Computed values

r2SCAN+rVV10 predicts that the (0001) surface of Ra6AgS5 (P-3m1) has an E_surf of 0.55 J m⁻².

DFT-r2SCAN gives the (001) surface of NaLaTiO4 (P4/nmm) an E_surf of 0.45 J m⁻².

DFT-r2SCAN gives the (112) surface of Tl11CuPa4F32 (Cm) (remark: may be polar) an E_surf of 0.17 J m⁻².

DFT-r2SCAN gives the (331) surface of HfMnRh2 (Fm-3m) an E_surf of 2.22 J m⁻².

DFT-r2SCAN predicts that the (331) surface of MnPd7 (Fm-3m) has an E_surf of 1.75 J m⁻².

DFT-r2SCAN predicts that the (221) surface of TiIrPt2 (P4/mmm) has an E_surf of 2.50 J m⁻².

r2SCAN+rVV10 predicts that the (122) surface of Li2ZnSe2 (Pmn21) has an E_surf of 0.53 J m⁻².

r2SCAN+rVV10 gives the (100) surface of GdIn7Se19S (P21) an E_surf of 0.28 J m⁻².

r2SCAN+rVV10 predicts that the (11-20) surface of MgCoSc2SbI4 (P3m1) (without spin polarization) has an E_surf of 0.65 J m⁻².

DFT-r2SCAN predicts that the (001) surface of Ag2TiAl (P2/m) has an E_surf of 0.92 J m⁻².

DFT-PBEsol gives the (151) surface of Pd5Au4Al (Cmmm) an E_surf of 1.36 J m⁻².

DFT-r2SCAN predicts that the (100) surface of Sr2As7I (P21/m) has an E_surf of 0.22 J m⁻².

DFT-r2SCAN predicts that the (100) surface of CuHgZnScTe4 (I-4) has an E_surf of 0.34 J m⁻².

DFT-r2SCAN gives the (112) surface of Pd5Cu2Ga (P4/mmm) an E_surf of 1.48 J m⁻².

r2SCAN+rVV10 gives the (031) surface of OsIr2 (Immm) an E_surf of 3.20 J m⁻².

r2SCAN+rVV10 gives the (4-3-11) surface of RbBa6SrBi3Te3 (R3) an E_surf of 0.56 J m⁻².